gas-phase reaction IrCl(CO)2 → IrCl(CO) + CO
functional: a collision-limit estimate on PBE0-D3(BJ)
remark: not checked against measurements; spin-orbit coupling is treated only roughly
log10 of an upper bound on the high-pressure rate constant in s⁻¹ (200 °C): -11.5
log10 of an upper bound on the high-pressure rate constant in s⁻¹ (300 °C): -6.4
log10 of an upper bound on the high-pressure rate constant in s⁻¹ (400 °C): -2.9

amorphous SiO2 with 4.1 OH per nm², reaction O-[C3H9Si]* + AlMe3 → O-AlMe2* + [C3H9Si]Me (AlMe3 = trimethylaluminium) at a full inhibitor layer of (dimethylamino)trimethylsilane (bound by SiMe3(NMe2) + H* → SiC3H9* + C2H7N; 2.8 per nm²), less one molecule per cell,, 1.45 nm² cell, gas at 10 Pa
functional: transition-state theory on rev-vdW-DF2//r²SCAN+rVV10
remark: not checked against measurements; one patch of a glass that a learned potential made; the slab has a lower form; with estimated vibrations
log10 of the net rate per site in s⁻¹, ignoring competing reactions (150 °C): -18.6
log10 of the net rate per site in s⁻¹, ignoring competing reactions (250 °C): -15.4
log10 of the net rate per site in s⁻¹, ignoring competing reactions (350 °C): -13.2

one Ga atom filling a single W vacancy 3.1 Å beneath the Si-terminated (112) facet of tetragonal-phase WSi2
functional: BEEF-vdW on rescaled rev-vdW-DF2 geometries
remark: the same calculation in rev-vdW-DF2 missed its lab check on pure metals
substitution energy (Ga taken from gaseous GaH3 minus 3/2 H2, W returned to solid W): 1.49 eV
segregation energy (from the like site 5.1 Å deep, negative if this site is favored): -0.44 eV

aqueous-phase reaction of SiH(OSiH3)2–OSiH3 (HSQ cluster model) with HF plus H3O⁺ that breaks the Si–O bond, 3 further explicit waters, etchant at 1 mol/L, its parts already together, associative path
functional: LC-ωPBE-D3(BJ)/SMD//B3LYP-D4
remark: this method missed its lab check
Gibbs energy barrier at 25 °C (largest rise from the reactants or any minimum reached first): 78.2 kJ/mol
log10 of the Eyring rate per bond in s⁻¹ (25 °C, 1 mol/L of preassociated etchant): -0.9